Calculated properties

- YRh3C [Pm-3m]: PET-OMAD-S (machine-learned potential) (remark: without LO-TO splitting) highest optical phonon frequency at Γ 366 cm-1